{"formula": "tetragonal ZrAl3(101) on a monoclinic Zn2V2O7(110) substrate", "xc": "r2SCAN+rVV10 with HSE06 band edges", "remark": "this method failed a lab check: a barrier's change between two metals on one substrate", "electron barrier [eV]": 0.323, "hole barrier [eV]": 3.13}
{"formula": "α-Th(100)/TiSi2(010) (Fddd) stack, lattice match 2", "xc": "r2SCAN+rVV10", "work of separation [J/m²]": 2.85, "shortest distance across [Å]": 2.84, "contact potential [eV]": -0.687}
{"formula": "face-centered cubic Ag(100)/tetragonal BaMoO4(001) stack", "xc": "r2SCAN+rVV10", "remark": "this method failed a lab check: work of separation", "work of separation [J/m²]": 0.549}
{"formula": "face-centered cubic Pd(110)/cubic CrN(100) stack", "xc": "r2SCAN+rVV10", "remark": "this method failed a lab check: work of separation", "work of separation [J/m²]": 2.41}
{"formula": "GaAs0.5625P0.4375–GaAs heterointerface on a (001) GaAs substrate", "xc": "HSE06+SOC", "electron barrier from the first layer into the second [eV]": -0.246, "hole barrier from the first layer into the second [eV]": -0.122, "calculated first layer's gap [eV]": 1.67, "calculated second layer's gap [eV]": 1.30}
{"formula": "face-centered cubic Pt(100)/orthorhombic perovskite KNbO3(100) stack, lattice match 2", "xc": "r2SCAN+rVV10", "shortest distance across [Å]": 2.07, "interface dipole [eV]": 3.18}
{"formula": "I41/amd Mo2N(001) on I-4 ZnGa2Te4(100)", "xc": "r2SCAN+rVV10 with HSE06 band edges", "remark": "this method failed a lab check: a barrier's change between two metals on one substrate", "electron barrier [eV]": 0.991, "hole barrier [eV]": 0.548}
{"formula": "orthorhombic TlF(001)/layered hexagonal MgMoN2(10-10) stack", "xc": "r2SCAN+rVV10", "work of separation [J/m²]": 1.02, "shortest distance across [Å]": 1.97, "interface dipole [eV]": -0.457}
{"formula": "Fm-3m SrO(100) on P42/nmc ZrO2(001)", "xc": "r2SCAN+rVV10 with HSE06 band edges", "valence offset (film less substrate) [eV]": 2.10, "conduction offset (film less substrate) [eV]": 1.18}
{"formula": "tetragonal AlGaAs2(112) [zincblende (110)]/cubic Ba2MgWO6(110) stack", "xc": "r2SCAN+rVV10", "work of separation [J/m²]": 0.971, "shortest distance across [Å]": 1.80, "interface dipole [eV]": 1.63}
{"formula": "Cmcm ScGe(010) on I-42d ZnSnP2(110)", "xc": "r2SCAN+rVV10", "shortest distance across [Å]": 2.56, "interface dipole [eV]": -1.98}
{"formula": "F-43m CdS(110) on Ia-3 Lu2O3(110)", "xc": "r2SCAN+rVV10", "work of separation [J/m²]": 0.781, "shortest distance across [Å]": 2.22, "interface dipole [eV]": 1.65}
{"formula": "Fm-3m Cu(100) on P4/nmm SnO(001)", "xc": "r2SCAN+rVV10", "shortest distance across [Å]": 2.44, "interface dipole [eV]": 0.610}
{"formula": "Fm-3m Co(111) on Im-3m Mo(111)", "xc": "r2SCAN+rVV10", "work of separation [J/m²]": 4.14, "shortest distance across [Å]": 2.42, "contact potential [eV]": 0.990}
{"formula": "WC-type ZrTe(11-20)/monoclinic As2S3(010) stack", "xc": "r2SCAN+rVV10", "shortest distance across [Å]": 2.51, "interface dipole [eV]": -1.30}
{"formula": "vertical Ca(OH)2/PtTeSe heterostructure of monolayers", "xc": "r2SCAN+rVV10", "binding energy [meV/Å²]": 12.8, "spacing [Å]": 2.35, "interface dipole [eV]": -0.313}